First-principles data

compound & space group & system & method & result \\
\hline
CdGeN$_{2}$ & - & (11$\bar{2}$0) slab, about 8 Å thick (on the ordered crystal's own axes), with Zn for the outermost Cd & PBEsol & mean nearest-neighbor separation 1.892 Å; out-of-plane distance between the outermost atoms 7.026 Å; distance from a substituted site to the nearest host atom in the film 1.942 Å \\
anatase-type ZrO$_{2}$ & No. 141 & (100) surface plane, 4.0 Å film & PBE & mean nearest-neighbor separation 1.989 Å; film thickness t from the outermost nuclear positions 2.310 Å; shortest interatomic distance d$_{min}$ 1.937 Å \\
trigonal Hf$_{2}$TiN$_{3}$ & No. 164 & (10$\bar{1}$0) surface plane, 8.2 Å film & PBE & mean nearest-neighbor separation 2.086 Å; film thickness t from the outermost nuclear positions 7.006 Å; shortest interatomic distance d$_{min}$ 1.924 Å \\
hexagonal HfRe$_{2}$ & No. 194 & (10$\bar{1}$0) surface plane, 4.5 Å film & PBEsol & mean nearest-neighbor separation 2.626 Å; film thickness t from the outermost nuclear positions 2.891 Å; shortest interatomic distance d$_{min}$ 2.378 Å \\